r2SCAN+U gives Mn2VO3(PO4) [Cm] a bulk modulus K of 93 GPa.
r2SCAN gives GeS3Y4 [R-3m, #166] a calculated density of 4.86 g/cm^3, an energy relative to competing phases of 61 meV/atom, a cohesive energy per atom of 5.63 eV per atom and a N(EF) of 0.26 per eV per atom.